DFT results

Q: What does DFT-r2SCAN give for CaO2 in Cmce?
A: The B0 is 96 GPa.

Task: estimate the AMSET without the carriers' screening of phonons (r2SCAN's bands fitted to HSE06's, with spin-orbit coupling) result for In1 Na1 Sb2 in P2₁.
Answer: AMSET-calculated hole mobility μh at 600 K 26 cm2/V·s, (S²σ)_max for hole doping (AMSET, T = 600 K) 17.1 μW/(cm K²), S (AMSET, p = 10¹⁹ cm⁻³, T = 600 K) 365 uV/K, maximum p-type thermoelectric figure of merit at 600 K (assumed κL) 0.48, AMSET-calculated p-type mobility at 600 K along the axis with the second-highest mobility 27 cm2/V·s and polar optical phonon scattering rate of holes in the pure crystal at 600 K 85.2 per ps

Q: What does DFT-HSE06 give for Ba1 La1 O13 Si3 Y3 in P2₁?
A: The calculated smallest direct band-gap energy Eg,dir is 6.38 eV and the calculated Eg^SOC is 6.38 eV.

Task: estimate the DFT-r2SCAN result for As1 Hg1 P1 in Pna2₁.
Answer: B0 50 GPa

Task: estimate the r2SCAN+U result for BaThV2O6 in P21/m.
Answer: crystallographic density Dx 7.54 g/cm^3 and E_hull (compound itself excluded from the hull) 30 meV per atom

Task: estimate the r2SCAN+rVV10 result for As2 Ga2 Mg1 S2 Te2 in P-3m1.
Answer: ΔEf -0.63 eV atom⁻¹

Q: What does r2SCAN+rVV10 give for the (010) surface plane of F8 K6 Mn1 O4 Ti1 Zr1 in C2/m?
A: The valence band maximum below the vacuum level is 2.86 eV.

Task: estimate the r2SCAN+U result for the (001) surface plane of Nb3 O8 V3 in P2/m.
Answer: γ_surf 1.46 J/m2

Q: What does the bands' velocities (r2SCAN, with PBEsol's spin-orbit correction) give for Ir2 Si1 Y5 in I4/mcm (spin-orbit: if heavy)?
A: The ωp (r2SCAN + SOC correction, if any) is 1.78 eV.

Q: What does r2SCAN+rVV10 give for Bi2 Hg1 in P-3m1?
A: The plasma energy along the a direction is 4.44 eV, the ωp (E ∥ b) is 4.44 eV, the plasma frequency ωp along c is 5.19 eV and the ωp (maximum over directions) is 5.19 eV.

Q: What does DFT-r2SCAN give for the (11-20) surface plane of B2 Dy3 Er3 Pb2 in R-3m?
A: The WF is 2.53 eV.

Task: estimate the r2SCAN+rVV10 result for the (190) surface plane of As1 Cd2 Ga1 S2 in Cmc2₁.
Answer: γ_surf 0.60 J/m2

Task: estimate the r2SCAN+rVV10 result for Be5Te4Se in I-4m2 (temperature: 300).
Answer: LTC in the direction of easiest heat flow at 300 K from the phonon Boltzmann equation at the r2SCAN level 48.30 W m⁻¹ K⁻¹, direction-averaged phonon thermal conductivity of the isotopically pure crystal at 300 K from the Boltzmann transport equation with r2SCAN 59.78 W m⁻¹ K⁻¹, τ_4ph⁻¹/τ_tot⁻¹ for heat-carrying modes (r2SCAN-BTE, T = 300 K) 7.0 %, phonon mean free path at 50% cumulative lattice thermal conductivity at 300 K (BTE, r2SCAN) 129.6 nm, BTE-calculated LTC along the a axis at 300 K using r2SCAN 48.30 W m⁻¹ K⁻¹ and κ_lat,b (300 K, BTE, r2SCAN) 48.30 W m⁻¹ K⁻¹

Task: estimate the DFT-r2SCAN result for orthorhombic GdTiO₃.
Answer: B0 193 GPa

Q: What does DFT-r2SCAN give for Cd1 K2 Sn1 in Cmcm?
A: The crystallographic density Dx is 3.39 g/cm^3, the E_hull (compound itself excluded from the hull) is -51 meV per atom and the cohesive energy (E_coh) is 1.80 eV atom⁻¹.

Task: estimate the DFT-r2SCAN result for O4 Sr3 Y1 in I4/mmm.
Answer: modulus of elasticity in shear 67 GPa and tensile modulus 167 GPa

Q: What does DFT-r2SCAN give for Cl2 H1 P5 Pt5 S5 in Pc?
A: The modulus of elasticity in shear is 24 GPa and the tensile modulus is 58 GPa.

Q: What does DFT-r2SCAN give for MoP (molybdenum phosphide) in P-6m2?
A: The 300 K resistivity of 8-nm-wide square nanowires from r2SCAN, corrected for spin-orbit interaction where applicable is 17.2 μΩ cm, the electron Drude lifetime τD at T = 300 K from r2SCAN, with spin–orbit correction if any is 14.5 fs, the ρph(77 K) from Ziman's formula (r2SCAN, with any SOC correction) is 0.96 μΩ cm, the ωp (r2SCAN + SOC correction, if any) is 5.51 eV, the d ln ρe-ph/dT at T = 300 K (r2SCAN, SOC-corrected where applicable) is 0.411 % per K and the resistivity anisotropy ρ_max/ρ_min (r2SCAN, with any spin-orbit correction) is 1.38.

Task: estimate the DFT-PBEsol result for the (103) surface plane of Ni2 Si2 Sm1 in I4/mmm (treated as non-magnetic).
Answer: WF 4.09 eV

Task: estimate the DFT-r2SCAN result for MgMo₂O₇ (magnesium dimolybdate) in P2₁.
Answer: crystallographic density Dx 3.17 g/cm^3, E_hull (compound itself excluded from the hull) 41 meV per atom and cohesive energy (E_coh) 5.57 eV atom⁻¹

Task: estimate the DFT-r2SCAN result for the (110) surface plane of Ir1 O4 Rh1 in P-42₁m.
Answer: WF 6.29 eV

Q: What does DFT-r2SCAN give for Bi1 O6 Sn2 in P4₂/mnm?
A: The crystallographic density Dx is 7.62 g/cm^3, the E_hull (compound itself excluded from the hull) is 83 meV per atom, the cohesive energy (E_coh) is 4.41 eV atom⁻¹ and the DOS at EF is 0.24 per eV per atom.

Q: What does DFT-r2SCAN give for the (110) surface plane of Nd6 O26 Sr21 in I4/mmm?
A: The γ_surf is 0.53 J/m2.

Task: estimate the r2SCAN linear response result for Co7 Fe8 Ni1 in Pm-3m (transition: Curie).
Answer: TC^MFA (linear response) 2953 K, Curie-Weiss temperature from linear response 2458 K and energy width of the spin-wave dispersion from a linear-response (LR) calculation 1400 meV

Task: estimate the Boltzmann equation in PET-MAD, on a structure that the potential relaxed and DFT didn't, with V's mass set to 92.9 result for La1 Mg2 N4 V1 in P3₁21 (temperature: 300, mass of: V, mass: 92.9).
Answer: average lattice thermal conductivity at 300 K from the Boltzmann transport equation (machine-learned potential, mass of one element changed) 2.31 W m⁻¹ K⁻¹, largest principal value of the MLIP-BTE lattice thermal conductivity tensor at 300 K after mass substitution on one element 2.52 W m⁻¹ K⁻¹, lowest directional κL at 300 K from the phonon Boltzmann transport equation using a machine-learning interatomic potential, with one element's mass modified 2.21 W m⁻¹ K⁻¹, ratio of maximum to minimum directional lattice thermal conductivity at 300 K from the Boltzmann transport equation with a machine learning potential and a modified atomic mass for one element 1.14, average isotopically pure lattice thermal conductivity at 300 K (BTE, machine-learning potential, atomic mass of one element changed) 2.35 W m⁻¹ K⁻¹ and MLIP-BTE average phonon linewidth normalized by frequency at 300 K with mass substitution on one element 2.36 %

Task: estimate the DFT-HSE06 result for ordered Hg₀.₅Cd₀.₅As₂ in F222.
Answer: calculated bandgap 0.22 eV

Task: estimate the r2SCAN+rVV10 result for AgCuB2S4 in I-4.
Answer: magnetic moment 0.00 μB/atom

Q: What does DFT-r2SCAN give for NiGa12O19 in P1?
A: The crystallographic density Dx is 5.95 g/cm^3, the E_hull (compound itself excluded from the hull) is 31 meV per atom and the cohesive energy (E_coh) is 4.90 eV atom⁻¹.

Q: What does DFT-r2SCAN give for ordered TiGe₀.₂₅Si₀.₇₅ in P2₁/m?
A: The modulus of elasticity in shear is 99 GPa and the tensile modulus is 243 GPa.

Q: What does DFT-r2SCAN give for Ba3 Ir2 O9 in R-3c?
A: The wavenumber of the strongest IR band is 688 1/cm, the IIR of the most intense line is 2360 km/mol per formula unit, the ΣI_IR/V (all modes) is 40.32 km/mol per Å³, the strength of the most intense infrared absorption line normalised to the summed strength of all lines is 29 % and the maximum zone-center phonon frequency without the nonanalytic correction is 754 1/cm.

Task: estimate the r2SCAN+U result for Cr1 Lu2 O7 Sb1 in C2/c (temperature: 300).
Answer: four-phonon contribution to the total scattering rate of heat-carrying phonons at 300 K (BTE, r2SCAN+U) 18.2 % and r2SCAN+U BTE phonon MFP at 50% thermal conductivity accumulation at 300 K 71.4 nm

Q: What does phonons at Γ and the response to a field (r2SCAN+rVV10) give for CdTe2 in Pa-3 (temperature: 900, bands: hse06, carriers: electrons, doping: 19)?
A: The relative permittivity εr (static, AMSET input) is 21.1 and the effective polar optical phonon energy ħω_po is 14 meV.